Computed values

amorphous HfO2 with 6.7 OH per nm², GaCl3 adsorbed on a full inhibitor layer of aniline (bound by aniline + OH* → C6H6N* + H2O; 4.2 per nm²), less one molecule per cell,, 1.19 nm² cell | transition-state theory on HSE06-D3(BJ)//r2SCAN+rVV10 (remark: not checked against measurements; one patch of a glass that a learned potential made; with estimated vibrations) | activation energy for molecular desorption from the Arrhenius equation at 250 °C 1.22 eV | log10(k_des/s⁻¹) for molecular desorption at 150 °C 3.3 | log10(k_des/s⁻¹) for molecular desorption at 250 °C 6.1 | log10(k_des/s⁻¹) for molecular desorption at 350 °C 8.0